Calculated properties

Q: What does PBEsol+D3 give for the In₂AsBi(110) surface (I4̄2d, #122) (film thickness 9.2 Å) (remark: doubtful: it includes the strain energy of another functional's geometry)?
A: The surface energy is 0.56 J/m2.

Task: estimate the GGA-PBEsol result for the Ir₃Al₄(0001) surface (R3̄m, #166) (film thickness 13.5 Å).
Answer: surface energy 1.73 J/m2

Q: What does r²SCAN give for the NaRhS₂(101̄0) surface (P3̄m1, #164) (film thickness 9.3 Å)?
A: The surface energy is 0.84 J/m2.

Task: estimate the EAM (force field) result for the Pd₈Au(100) surface (I4/mmm, #139) (film thickness 16.5 Å).
Answer: surface energy 1.71 J/m2

Q: What does rev-vdW-DF2 give for the Sb₅Se₈(001) surface (F4̄3m, #216) (film thickness 17.5 Å) (remark: doubtful: it includes the strain energy of another functional's geometry)?
A: The surface energy is 0.22 J/m2.

Task: estimate the r²SCAN result for the wurtzite cadmium telluride(101̄0) surface (film thickness 4.0 Å).
Answer: surface energy 0.22 J/m2

Task: estimate the r²SCAN result for the BaMg₅Pt₂(100) surface (Immm, #71) (film thickness 10.8 Å).
Answer: surface energy 0.86 J/m2

Task: estimate the MS0 result for the YZrAs(100) surface (P4/nmm, #129) (film thickness 4.1 Å) (remark: doubtful: it includes the strain energy of another functional's geometry).
Answer: surface energy 1.39 J/m2

Q: What does HSE give for the MnIr₅(010) surface (Cmmm, #65) (film thickness 17.0 Å) (remark: doubtful: it includes the strain energy of another functional's geometry)?
A: The surface energy is 3.25 J/m2.

Q: What does HSE give for the Au₃AgSn₃(0001) surface (R3̄, #148) (film thickness 11.5 Å) (remark: doubtful: it includes the strain energy of another functional's geometry)?
A: The surface energy is 0.35 J/m2.

Q: What does MACE-MPA-0 (machine-learned potential) give for the Sc₄InGeC₂(112̄0) surface (P6̄m2, #187) (film thickness 8.2 Å)?
A: The surface energy is 1.34 J/m2.

Q: What does r²SCAN+D3(BJ) give for the Hf₃O(112̄0) surface (P6₃22, #182) (film thickness 11.0 Å) (remark: doubtful: it includes the strain energy of another functional's geometry)?
A: The surface energy is 2.89 J/m2.

Task: estimate the mBEEF result for the Ba₂SrAg(100) surface (Pnma, #62) (film thickness 12.7 Å) (remark: doubtful: it includes the strain energy of another functional's geometry).
Answer: surface energy 0.41 J/m2

Q: What does GGA-PBEsol give for the (110) surface of VMo (Fd-3m) (4.3 Å film)?
A: The surface energy is 3.05 J/m2.

Task: estimate the optB88-vdW result for the Ca₂Pt₂In(100) surface (C2/c, #15) (film thickness 4.8 Å) (remark: doubtful: it includes the strain energy of another functional's geometry).
Answer: surface energy 1.06 J/m2

Task: estimate the r²SCAN result for the (11-20) surface of CsLiHgF6 (P312) (8.2 Å film) (remark: doubtful: the cells may differ in a second way, such as a distortion that only some of them made, so their differences needn't come from the stated change).
Answer: surface energy 0.16 J/m2